Calculated properties

K2TiWO6 in R3m | HSE06 | computed Eg 3.4 eV